DFT results

Q: What does HSE06 hybrid DFT give for a pair made of a C-for-O substitution and a Si-for-Hf substitution in HfO2 (hafnium dioxide) (Pca2_1, No. 29) (charge -1, spin 1/2, on the O site with 4 Hf at a mean 2.18 Å, about C1 symmetry, nucleus: Hf with 6 O at 2.05 to 2.29 Å and 1 C at 2.42 Å, 2.42 Å from the atom with the most spin) (remark: this charge is never the stable one; the electron may be partly the host's own; the isotropic part lacks core polarization)?
A: The hafnium-177 hyperfine interaction tensor eigenvalue closest to zero is -11.3 MHz, the intermediate-magnitude principal value of the ¹⁷⁷Hf hyperfine tensor is -13.3 MHz and the largest-magnitude principal value of the ¹⁷⁷Hf hyperfine tensor is -14.9 MHz.